Simulation summary

YAsO₃ in P2₁/c
functional: r²SCAN+rVV10
bulk modulus: 86 GPa